First-principles data

Formula & System & Theory & Remark & Result \\
\hline
substitutional Zn on the Ga site at the Pt(001)/GaN(0001) interface & at a coverage of 1.42 × 10¹⁴ atoms cm⁻² & HSE & the cell has a built-in field; a lone dopant may differ; an idealized interface; the same calculation in r2SCAN failed its lab check on Si and Ge & electron barrier 2.23 eV; hole barrier 0.97 eV \\
a-In0.6Ga0.4O1.5/GaN heterojunction & - & r2SCAN with hybrid band edges & a learned potential made the glass; this method failed a lab check: barrier for electrons & electron barrier -1.143 eV \\
WGe2 on a SiGe(100) substrate & - & r2SCAN with HSE06 band edges & - & electron barrier 0.66 eV; hole barrier 0.37 eV \\
a-Hf2La2O7/GaN heterojunction & - & r2SCAN with hybrid band edges & a learned potential made the glass; this method failed a lab check: barrier for electrons & electron barrier 1.916 eV \\